DFT results

| compound | space group | method | calculated smallest direct gap [eV] |
|---|---|---|---|
| Ga$_{2}$Al$_{2}$SbPAs$_{2}$ | Aem2 | hybrid DFT (HSE06) | 1.561 |